Calculated properties

CaNi3B (space group P4mm), on the lattice of CaPt3B by r²SCAN (remark: doubtful: a control may not isolate what it is meant to, or may not be quite as described) → density of electronic states g(E) within roughly 0.2 eV on either side of the Fermi level 0.591 states/eV per atom
MgZnSe2 (space group Pna21) by GGA-PBEsol → transverse elastic wave velocity in the polycrystal 2.142 km/s, θ_D from elastic constants 247.4 K